Calculated properties

formula & case & method & remark & formation energy relative to 0.875 perovskite CaTiO$_{3}$ + 0.125 perovskite CaSnO$_{3}$ [meV per formula unit] \\
\hline
CaTiO$_{3}$ (perovskite, 8 f.u. cell, 1 Sn in place of Ti) & stress-free & r²SCAN+rVV10 & not checked against measurements & 22.8 \\